DFT results

The vacancy–magnesium complex (V$_\text{O}$–Mg$_\text{Zr}$) in monoclinic ZrO$_{2}$ (space group P2$_{1}$/c) (O site (4 × Zr, 2.15–2.27 Å), q = -2) was studied in r²SCAN (remark: such values missed their lab check), where its initial-state O 1s binding-energy shift from the perfect crystal (one atom 2.1 Å from the defect's centre) equals -0.69 eV, its initial-state O 1s binding-energy shift from the perfect crystal (one atom 2.2 Å from the defect's centre) equals -0.74 eV, its initial-state O 1s binding-energy shift from the perfect crystal (one atom 2.3 Å from the defect's centre) equals -0.81 eV, its initial-state O 1s binding-energy shift from the perfect crystal (one atom 2.4 Å from the defect's centre) equals -0.74 eV, its initial-state O 1s binding-energy shift from the perfect crystal (one atom 3.0 Å from the defect's centre) equals -0.28 eV and its initial-state O 1s binding-energy shift from the perfect crystal (one atom 3.1 Å from the defect's centre, the lower in value of 2 sorts there) equals -0.76 eV.
Pd on Al's site in wurtzite AlN (space group P63mc) (net spin 3 μB at charge 0 and 2 μB at charge -1) was studied in r²SCAN (remark: from an extrapolated curve; such barriers missed their lab check, and real ones can be far lower), where its classical capture barrier from the configuration-coordinate curves (electron capture at charge 0) equals 2.27 eV.
The hydrogen–oxygen complex (H$_\text{i}$–O$_\text{As}$) in cubic AlAs (charge +2, Cs symmetry, local vibrational mode: the 4th highest of 7) was studied in r²SCAN, where its share of the mode's kinetic energy (on the defect's O) equals 0.68, its share of the mode's kinetic energy (on an Al 1.93 Å from the defect's O, the higher in share of 2 such) equals 0.12, its share of the mode's kinetic energy (on an Al 1.93 Å from the defect's O, the lower in share of 2 such) equals 0.12, its share of the mode's kinetic energy (on the defect's H) equals 0.02 and its angle of the motion from a ⟨110⟩ direction (for the defect's O) equals 0 degrees.
an unsaturated bond on a Ge atom bonded to three other Ge atoms, close to the interface of HfO$_{2}$ on Ge(001) (0.7 Å into the Ge from interface 2, the lower (001) face of Ge against HfO2, total charge 0, reaction: Ge-H + H′2 → Ge-H′ + HH′) was studied in r2SCAN+rVV10 (remark: one path at one site in one model; an end point may not be fully relaxed; more than one step, with one saddle converged; not checked against measurements), where its energy of the transition state relative to the neutral passivated site alone and H2 in the gas equals 1.10 eV.